DFT results

At the r2SCAN meta-GGA level, a Se substitutional on Br (site 1 of 4) in orthorhombic cesium tetrabromothallate (CsTlBr$_{4}$) (space group P2$_{1}$2$_{1}$2$_{1}$) (6.25% Se doping) shows a mean dopant–nearest-neighbour distance of 2.564 Å and a change in cell volume per atom of 1.332 %.

According to r2SCAN meta-GGA, tetragonal Zr$_{2}$Ti$_{2}$CrN$_{5}$ (space group I4/mmm) has a heat of formation of -1.7 eV/atom.

At the r2SCAN+D4 level, a neutral In vacancy (site 1 of 2) in In2Al4N5As (space group P3m1) (48-atom cell, from the pure elements) (remark: doubtful) shows a defect formation energy of 3.6 eV.

According to HSE06@PBE, rhombohedral CsO$_{3}$Cl (11$\bar{2}$0) (space group R3m) (12.7 Å thick layer) has a calculated band-gap energy of 6.6 eV.

At the r2SCAN meta-GGA level, a neutral missing O atom (next to 1 Fe and 1 Zr) in trigonal Sr$_{3}$ZrFe$_{2}$O$_{9}$ (space group P$\bar{3}$m1) (supercell size: 45 atoms, reference: pure elements) shows a defect formation energy of 2.1 eV.

At the WC level, tetragonal Zr$_{3}$TiPt$_{4}$Pd$_{8}$ (space group I4/mmm) (remark: doubtful: the average over energy may be far from the value at the Fermi level itself, and can even change the other way) shows a near-Fermi-level density of states (DOS, window half-width ≈ 0.4 eV) of 0.530 states/eV per atom.

According to rev-vdW-DF2, rhombohedral CuIrS$_{2}$ (11$\bar{2}$0) (space group R$\bar{3}$m) (10.7 Å thick layer) (remark: doubtful: it includes the strain energy of another functional's geometry) has a surface energy per unit area of 1.2 J m-2.

At the SOGGA level, In substituting for Au in YNiAu (space group P21/c) (1 in 8) (remark: doubtful: it includes the strain energy of another functional's geometry) shows a substitutional energy of 0.3 eV.

At the r2SCAN meta-GGA level, a Hf substitutional on Ti in hexagonal La$_{3}$TiSb$_{5}$ (space group P6$_{3}$/mcm) (substitution level 1/4) shows an a-axis lattice constant of 9.621 Å, a lattice constant c of 6.352 Å, a mean dopant–neighbour distance over the 8 closest atoms of 2.994 Å and a change in cell volume per atom of 0.643 %.

According to rVV10, ScHfTe4 (space group P2/m) has a mean atomic volume of 31 Å3/atom.

According to MS-PBEl, a neutral missing Sc atom (next to 1 As and 5 Te) in monoclinic Sc$_{3}$AsTe$_{3}$ (space group P2$_{1}$/m) (simulation box of 28 atoms) has a near-Fermi-level density of states (DOS, window half-width ≈ 0.4 eV) of 0.328 states/eV per atom.

At the HSEsol level, Zr4CuSe4S4 (space group F-43m) shows a near-Fermi-level density of states (DOS, window half-width ≈ 0.4 eV) of 0.261 states/eV per atom.

At the optB86b-vdW level, cubic NbIrCu$_{4}$ (space group F$\bar{4}$3m) shows a near-Fermi-level density of states (DOS, window half-width ≈ 0.4 eV) of 0.348 states/eV per atom.

At the BEEF-vdW level, an O substitutional on F (next to 8 F, 1 La, 1 Na and 2 Sr) in trigonal NaSrLaF$_{6}$ (space group P3) (5.56% O doping) shows a calculated largest energy gap near the Fermi level of 3.571 eV and a calculated E$_{gap}$ (HOMO-LUMO) of 1.243 eV.

According to GGA-PBEsol, Br substituting for Se (site 3 of 3) in Cu2CdGeSe4 (space group Pmn21) (1 in 16) (remark: doubtful: the moment doesn't fit the electron count, so bands are partly filled on this k-mesh) has a total spin moment m$_{s}$ of the cell of 0.777 μB and a largest local magnetic moment (spin contribution) of 0.131 μB.

According to vdW-DF-C09, orthorhombic TlCdSb (010) (space group Pnma) (9.9 Å thick layer) has an ionization potential of 4.1 eV.